Simulation summary

Crystal & Symmetry & Theory & Result & observed \\
\hline
FeSi2 & Cmce & vdW-DF2 & enthalpy of formation -0.1 eV per atom & formation enthalpy -19.4 kcal/mol (β-lebeauite, 298 K) \\
CaO5Te2 & P2_1/c & BLYP & static εr 12 & CaO5Te2 (phase not stated): static permittivity 19.3 (ceramic, at 10 GHz) \\
beryllium hexaaluminate & P2_1/c & revTPSS & cell length a 8.963 Å; cell length b 13.879 Å; length of lattice vector c 9.594 Å; angle between the a and c axes 90.03 degrees & - \\
Na2Ti2Sb2O & I4/mmm & PBE & Ti spin moment 0.29 μ_B & - \\